Calculated properties

DFT (r2SCAN) run on BiPd2Pt (space group Pmma, orthorhombic) finished: electrons per atom (filled shells, Bi 6p) = 3.0, band centre from the Fermi level (filled shells, Bi 6p) = -4.49 eV
r²SCAN+rVV10 run on BaCuDyTe3 (space group Cmcm, orthorhombic) finished: electrons per atom (filled shells, Ba 5p) = 6.0, band centre from the valence band top (filled shells, Ba 5p) = -13.72 eV, electrons per atom (filled shells, Dy 5d) = 2.0, electrons per atom (filled shells, Cu 3d) = 9.8, band centre from the valence band top (filled shells, Cu 3d) = -2.21 eV, electrons per atom (filled shells, Te 5s) = 1.8
DFT (r2SCAN) run on AgAl4Ba2Ge3 (space group P-4m2, tetragonal) finished: electrons per atom (filled shells, Ge 4s) = 1.4, band centre from the Fermi level (filled shells, Ge 4s) = -9.04 eV, electrons per atom (filled shells, Ge 4p) = 3.2, band centre from the Fermi level (filled shells, Ge 4p) = -3.54 eV
DFT (r2SCAN) run on Cu2MgSiS4 (space group I-42m) finished: electrons per atom (filled shells, Cu 3d) = 9.8, band centre from the valence band top (filled shells, Cu 3d) = -1.67 eV, electrons per atom (filled shells, Si 3p) = 2.2, electrons per atom (filled shells, S 3p) = 4.9, band centre from the valence band top (filled shells, S 3p) = -4.13 eV